[r2SCAN] orthorhombic KNaMnH₉ [#62]: average net Bader charge per K atom = 0.84 e, average net Bader charge per Na atom = 0.87 e, average net Bader charge per Mn atom = 0.75 e, average net Bader charge per H atom = -0.27 e
[r²SCAN+U+rVV10] monoclinic FeCr₂O₈(NO₂) [#12]: CB effective mass m_n* within the layers = 17 m₀, electron density-of-states effective mass = 16 m₀, effective density of states at the conduction band edge at 300 K = 1.6e+21 per cm³, energy separation to the next conduction band of the same spin = 0.00 eV, hole effective mass = 3.9 m₀, in-plane hole effective mass = 2.7 m₀